Simulation summary

## triclinic C₁₃H₁₀Cl₂N₂PdS (P1̄)
r²SCAN+rVV10 results
avg. Bader vol. (N): 11.5 Å³
avg. Bader vol. (H): 6.5 Å³
avg. Bader vol. (Pd): 20.8 Å³
avg. Bader vol. (C): 10.2 Å³
avg. Bader vol. (S): 20.0 Å³
avg. Bader vol. (Cl): 31.6 Å³

## Cs2Ac2PaS6 (C2/m)
r²SCAN+rVV10 results
avg. Bader vol. (Cs): 39.4 Å³
avg. Bader vol. (Ac): 25.4 Å³
avg. Bader vol. (Pa): 20.6 Å³
avg. Bader vol. (S): 36.3 Å³

## trigonal BLa₂Pd₆ (P3̄m1)
r²SCAN results
avg. Bader vol. (La): 19.1 Å³
avg. Bader vol. (Pd): 19.1 Å³
avg. Bader vol. (B): 7.2 Å³

## trigonal Ga₅La₃O₁₄Ta (P321)
r²SCAN results
avg. Bader vol. (La): 19.0 Å³
avg. Bader vol. (Ga): 8.6 Å³
avg. Bader vol. (Ta): 9.8 Å³
avg. Bader vol. (O): 14.1 Å³

## monoclinic AgAu(CN)₄ (silver tetracyanoaurate) (P2/c)
r²SCAN results
avg. Bader vol. (Ag): 21.6 Å³
avg. Bader vol. (Au): 20.7 Å³
avg. Bader vol. (C): 11.5 Å³
avg. Bader vol. (N): 21.3 Å³

## MgRhPdAl (F-43m)
r²SCAN results
avg. Bader vol. (Mg): 4.9 Å³
avg. Bader vol. (Rh): 23.2 Å³
avg. Bader vol. (Pd): 21.8 Å³
avg. Bader vol. (Al): 7.0 Å³

## monoclinic F₂H₂Sn (P2₁)
r²SCAN+rVV10 results
avg. Bader vol. (Sn): 25.7 Å³
avg. Bader vol. (H): 7.8 Å³
avg. Bader vol. (F): 14.9 Å³

## Cs2TlInBr6 (P21/c)
r²SCAN+rVV10 results
avg. Bader vol. (Cs): 41.2 Å³
avg. Bader vol. (Tl): 30.0 Å³
avg. Bader vol. (In): 15.2 Å³
avg. Bader vol. (Br): 41.1 Å³

## monoclinic CsAlF₄·2H₂O (C2/c)
r²SCAN results
avg. Bader vol. (Cs): 34.8 Å³
avg. Bader vol. (Al): 3.1 Å³
avg. Bader vol. (O): 16.9 Å³
avg. Bader vol. (H): 1.4 Å³
avg. Bader vol. (F): 15.6 Å³

## VCr5Ir6 (Immm)
r²SCAN results
avg. Bader vol. (V): 8.6 Å³
avg. Bader vol. (Cr): 9.5 Å³
avg. Bader vol. (Ir): 17.9 Å³

## triclinic C₁₅H₁₅NO₈ (P1̄)
r²SCAN+rVV10 results
avg. Bader vol. (C): 8.8 Å³
avg. Bader vol. (H): 5.9 Å³
avg. Bader vol. (O): 15.7 Å³
avg. Bader vol. (N): 7.4 Å³

## monoclinic C₉H₁₄O₅ (P2₁)
r²SCAN+rVV10 results
avg. Bader vol. (C): 7.1 Å³
avg. Bader vol. (H): 6.3 Å³
avg. Bader vol. (O): 15.1 Å³